Calculated properties

bare Ru(0001), reaction Hf(NMe2)4 → C8H23HfN4* + H* (by C-H scission; Hf(NMe2)4 = tetrakis(dimethylamido)hafnium) at a full inhibitor layer of (dimethylamino)trimethylsilane (bound by SiMe3(NMe2) → SiC5H14N* + ½ H2; 1.9 per nm²), less one molecule per cell,, 1.57 nm² cell; r²SCAN+rVV10 (remark: an unconfirmed saddle; the inhibitors move aside, over an unknown barrier); Bader charge of the reacting Ru atom at the transition state: 0.05 e; Bader charge of the reacting C atom at the transition state: 0.23 e; Bader charge of the reacting H atom at the transition state: -0.04 e